DFT results

UHg2 [P6/mmm] by MS-B86bl (remark: doubtful: it includes the strain energy of another functional's geometry) => E_f 0.11 eV atom⁻¹ [experiment: formation enthalpy = -3.9 kcal/mol]
Cu₄Ni₃ [No. 139], neutral Cu monovacancy (site 2 of 2), 35 atoms per supercell by DFT-PBEsol (remark: doubtful) => spin polarization near the Fermi level -24.81 %, total spin moment per cell 4.338 μB
Ba2Au5Ga [I4mm] by optB88-vdW (remark: doubtful: it includes the strain energy of another functional's geometry) => E_f -0.60 eV atom⁻¹
BiGaMg₂N₄ [No. 26] by DFT-HSE06 (remark: doubtful) => directional harmonic mean hole mass ⟨1/mh*⟩⁻¹ 0.847 m0